DFT results

At the DFT-r2SCAN level, Ag_Cu substitution at the (101)[010] STGB in θ-CuAl2 (number of solute atoms per unit GB area = 1.08 nm⁻²) (remark: a lower structure of the clean boundary exists) shows a shortest Ag-Al distance of 2.55 Å, a shortest Ag-Cu distance of 2.58 Å, a Bader charge of the Ag solute of -1.96 e and an expansion normal to the boundary, relative to the clean one of 0.06 Å.
At the DFT-r2SCAN level, Ag substituting for Ni at the Σ5 (310)[001] symmetric tilt grain boundary in CsCl-type NiAl (1.29 solute atoms per nm²) shows a shortest Ag-Al distance of 2.63 Å, a shortest Ag-Ni distance of 2.87 Å and an expansion normal to the boundary, relative to the clean one of 0.07 Å.